Pd₁₄PtFe (Amm2) | EAM (force field) | minimum optical phonon frequency ω_min at the Γ point (imaginary modes negative) 60.98 cm-1
CuIrMoW (Pmm2), +2% [010] uniaxial strain | r2SCAN | cell parameter a 2.719 Å | cell parameter along the b axis 4.460 Å | c lattice constant 4.779 Å | volumetric mass density 15.34 g/cm^3 | avg. NN distance r_NN 2.698 Å | shortest center-to-vertex distance in the Mo coordination polyhedron 2.681 Å
CuAg5 (Cmmm) | r2SCAN | electronic density of states near the Fermi level (within about 0.2 eV) 0.281 states/eV per atom
CaAl2ZrO6 (R3) | GAM | theoretical E_g (direct) 4.466 eV
WMoS3Se, sheet, -2% uniaxial strain in its plane, at right angles to a shortest lattice vector | WC (remark: doubtful) | electron effective mass m* 0.44 m0
Pt₂Ti₂VS₁₀ (P3̄m1), at the lattice parameters of VSn₂Pt₂S₁₀ | HSE06+D3(BJ) | net magnetization 0.07 Bohr magnetons per atom
CuAuK₄AsP (Cm), at 3 GPa | r2SCAN | theoretical E_gap 1.27 eV
In₂AsPS₆ (Pmmm) | AM05 (remark: doubtful) | electron effective mass m* 0.84 m0
GaZnTi₂ (P4/mmm) | PBEsol | formation enthalpy -0.39 eV/atom
CaCu5-type lanthanum pentanickel, strained +3.38% in shear between [0001] and [112̄0] | PBEsol | avg. NN distance r_NN 2.466 Å | shortest center-to-vertex distance in the Ni coordination polyhedron 2.386 Å | d_max from Ni to its first coordination shell 2.457 Å
Al₂Co₃ (P4/mmm) | LDA (remark: doubtful: it includes the strain energy of another functional's geometry) | formation enthalpy -0.49 eV/atom
Sc4ZrSe (C2/c) | MACE-MPA-0 (machine-learned potential) | polycrystalline shear modulus in the Voigt-Reuss-Hill approximation 28.17 GPa | Hill Young's modulus E_H 72.93 GPa | polycrystalline Poisson's ratio ν (Hill average) 0.294 | longitudinal sound speed in the polycrystalline material 4.913 km/s | v_t (polycrystal) 2.652 km/s | elastic-constant Debye temperature T_D 304.8 K
L12 titanium trialuminide (Pm3̄m), -3% [110] uniaxial strain | PBEsol | mean atomic volume 15.1 Å3/atom
Mg₂Ca₂SiGe (Pmn2₁) | mBJ | theoretical E_gap 0.29 eV
InSiTe₃, nanosheet | GW (G0W0 from r2SCAN) | theoretical E_g (direct) 1.997 eV
Ca₆Eu (R3̄), under biaxial strain of +2.4% in the (0001) plane | PET-OMat-S (machine-learned potential) | strain energy E_s 5.255 meV per atom | mean biaxial stress (tension positive) 0.773 GPa